bare Ru(0001), HfCl4 adsorbed on a full inhibitor layer of acetic acid (bound by AcOH → C2H3O2* + ½ H2; 7.6 per nm²), less one molecule per cell,, 1.57 nm² cell; transition-state theory on r2SCAN+rVV10 (remark: not checked against measurements; the inhibitors move aside, over an unknown barrier; with estimated vibrations); Arrhenius activation energy of molecular desorption (250 °C) 1.25 eV; log10 of the prefactor of molecular desorption in s⁻¹ (250 °C) 17.6; log10 of the rate constant of molecular desorption in s⁻¹ (150 °C) 2.7; log10 of the rate constant of molecular desorption in s⁻¹ (250 °C) 5.5; log10 of the rate constant of molecular desorption in s⁻¹ (350 °C) 7.4
monoclinic hafnium(IV) oxide (P21/c, monoclinic), B interstitial (B_i), spin state with total moment 1 μB for defect charge -2 and 0 μB for defect charge -3, metastable form of the defect at charge -3; DFT-HSE06 (remark: one charge is never the lowest (negative U)); transition level above valence band (-2/-3) 4.81 eV; transition level below conduction band (-2/-3) 0.91 eV
non-crystalline InGaZnO4, In atom (bonded to 5 O; 2.68 Å from the defect) at interstitial H (charge -1; as a hydroxyl; nearest metals Zn at 2.4 Å, Ga at 2.4 Å, Zn at 2.5 Å, In at 2.7 Å and In at 2.8 Å); DFT-r2SCAN (remark: such values missed their lab check, which had only other elements; a learned potential made the glass; metals trap two of the electrons, and in HSE06 such forms are almost never as stable as charge +1); quadrupole coupling C_Q of ¹¹⁵In -331 MHz; field-gradient asymmetry η 0.12
gaseous IrFCl3⁺, singlet, cation of: trichlorofluoroiridium; ωB97M-V//ωB97X-D3(BJ); electronic energy of the triplet relative to the singlet 0.31 eV